When Bi<sub>3</sub>S<sub>6</sub>SbY<sub>8</sub> [P-6m2] is calculated with DFT-PBEsol, the E<sub>form</sub> is -1.5 eV per atom.
We ran DFT-PBE on B2 CuPd(110) surface [Pm-3m] (t<sub>film</sub> = 10.7 Å) and found that its mean NN distance is 2.596 angstrom, its slab thickness d between the centres of the outermost atoms is 8.495 angstrom and its shortest interatomic distance d<sub>min</sub> is 2.587 angstrom.
We ran DFT-r2SCAN on Hf<sub>2</sub>KLaO<sub>6</sub>(100) surface [I-42m] (t<sub>film</sub> = 8.5 Å) and found that its ionization potential (IP) is 6.1 eV.
When V<sub>Cu</sub><sup>0</sup> in Al<sub>3</sub>Cu [P4/mmm] (32-atom supercell, Cu-rich conditions) is calculated with DFT (LDA) (remark: doubtful: it includes the strain energy of another functional's geometry), the formation energy E<sub>f</sub> is 1.0 eV.
We ran DFT-r2SCAN on Ga<sub>Cd</sub> in zinc-blende CdO (substitution level 1/16) and found that its lattice parameter a is 5.057 angstrom, its average nearest-neighbor distance at the 4-coordinate dopant site is 1.882 angstrom and its volumetric strain based on volume per atom is -2.147 %.
We ran DFT-PBE on the (010) surface of PdTeSe [C2/m] (4.0 Å film) and found that its mean NN distance is 2.520 angstrom, its slab thickness d between the centres of the outermost atoms is 2.610 angstrom and its shortest interatomic distance d<sub>min</sub> is 2.483 angstrom.
When As<sub>4</sub>Ga<sub>3</sub>In<sub>3</sub>Sb<sub>2</sub>(010) surface [Cm] (t<sub>film</sub> = 19.2 Å) is calculated with DFT (LDA), the E<sub>vac</sub> − E<sub>CBM</sub> is 4.4 eV.
We ran DFT (LDA) on In3AlGa2N6 [P31m] and found that its D<sub>calc</sub> is 6.411 g/cm^3, its mean NN distance is 1.952 angstrom, its lattice parameter a is 5.723 angstrom, its cell length c is 5.432 angstrom, its Al–neighbour distance averaged over the 4 closest atoms is 1.926 angstrom and its Ga–neighbour distance averaged over the 4 closest atoms is 1.986 angstrom.
We ran DFT-PBEsol on Al<sub>4</sub>TaTi [Amm2] and found that its lattice parameter a is 3.970 angstrom, its unit cell dimension b is 3.901 angstrom and its cell length c is 12.14 angstrom.
When V<sub>Co</sub><sup>0</sup> in Al<sub>5</sub>Co<sub>4</sub>Ni [P4/m] (supercell of 30 atoms) is calculated with DFT-PBE, the density of states N(E) averaged over approximately E<sub>F</sub> ± 0.4 eV is 0.504 states/eV per atom, the spin polarization near the Fermi level is 4.31 %, the total magnetization of the cell is 0.832 μ_B and the max. atomic spin moment m<sub>s</sub> is 0.125 μ_B.
When a (010) film of Fe2Co (about 8 Å thick ({110} on the underlying cubic axes), with Mn for the outermost Fe) is calculated with DFT-r2SCAN, the net magnetic moment μ is 2.7 μ_B/atom.
We ran DFT-PBEsol on a neutral In vacancy in Cu2InGaO4 [C2/m] (32-atom cell) and found that its total magnetization of the cell is 3 μ_B and its max. atomic spin moment m<sub>s</sub> is 0.242 μ_B.
We ran DFT-PBEsol on O<sub>4</sub>TiZr(001) surface [P2/c] (t<sub>film</sub> = 5.1 Å) and found that its ionization potential (IP) is 6.0 eV.
We ran DFT-PBE on epsilon-Au<sub>3</sub>In(100) surface (t<sub>film</sub> = 9.4 Å) and found that its E<sub>vac</sub> − E<sub>F</sub> is 4.8 eV.
We ran DFT (LDA) on V<sub>Al</sub><sup>0</sup> in Al<sub>2</sub>Mg<sub>3</sub>N<sub>4</sub> [C2/c] (supercell of 36 atoms) and found that its total magnetization of the cell is 2.986 μ_B and its max. atomic spin moment m<sub>s</sub> is 0.454 μ_B.
We ran DFT-PBEsol on Pb substituting for Y in YNbO4 [P2/c] (1 in 4) and found that its energy of substitution is 7.9 eV.
When a neutral Si vacancy in C54 TiSi2 [Fddd] (36-atom cell, Si-rich) is calculated with DFT (LDA) (remark: doubtful: it includes the strain energy of another functional's geometry), the formation energy E<sub>f</sub> is 3.0 eV.
We ran DFT-PBE on ilmenite NiO<sub>3</sub>Ti [R-3] and found that its lattice parameter a is 5.066 angstrom, its cell length c is 13.82 angstrom, its D<sub>calc</sub> is 5.013 g/cm^3, its mean NN distance is 1.918 angstrom and its shortest interatomic distance d<sub>min</sub> is 1.884 angstrom. In experiments on NiO3Ti (R-3), a = 5.044, c = 13.819 Å (ilmenite) and the density is 5.08 g/cm³.
When the (11-20) surface of ScAlO3 [R3c] (5.1 Å film) is calculated with r2SCAN+D3(BJ), the surface energy σ is 1.8 J m-2.
When a neutral S vacancy (site 4 of 4) in ZnS [R3m] (32-atom cell, Zn-rich) is calculated with DFT-PBEsol, the formation energy E<sub>f</sub> is 2.1 eV.
We ran WC on baddeleyite-type NOTa(010) surface (t<sub>film</sub> = 7.6 Å) (remark: doubtful: it includes the strain energy of another functional's geometry) and found that its surface energy σ is 3.2 J m-2.
We ran HSE06@PBE on AlAs<sub>3</sub>Ga<sub>2</sub>(11-20) surface [P3m1] (t<sub>film</sub> = 8.1 Å) and found that its E<sub>vac</sub> − E<sub>CBM</sub> is 3.8 eV.
We ran DFT-r2SCAN on AlB<sub>2</sub>V<sub>2</sub> [Cmmm] and found that its cell volume per atom is 10 A^3/atom.
We ran WC on K2WBr3Cl3 [Fmm2] (remark: doubtful: it includes the strain energy of another functional's geometry) and found that its mixing energy relative to K<sub>2</sub>WCl<sub>6</sub> and K<sub>2</sub>WBr<sub>6</sub> in the Fm-3m structure is 5.216 meV atom⁻¹.